BaCu<sub>2</sub>O<sub>2</sub> (I4<sub>1</sub>/amd), -3% biaxial strain in the (100) plane; CHGNet 0.3.0 (machine-learned potential); energy relative to the unstrained structure: 13.08 meV/atom; average of the two in-plane principal stresses (tension taken as positive): -4.242 GPa
Ba<sub>2</sub>CaAs<sub>2</sub> (Cmc2<sub>1</sub>), +3.6% biaxial strain in the (001) plane; optB86b-vdW (remark: doubtful: it includes the strain energy of another functional's geometry); energy relative to the unstrained structure: 5.653 meV/atom
MnRh<sub>6</sub>Co (P-6m2); MACE-MPA-0 (machine-learned potential); bulk modulus B: 214 GPa
Gd<sub>3</sub>Pt<sub>4</sub>Al<sub>2</sub>Ge<sub>2</sub> (Cmcm); PBE+U; maximum spin magnetic moment on a single atom: 6.960 μB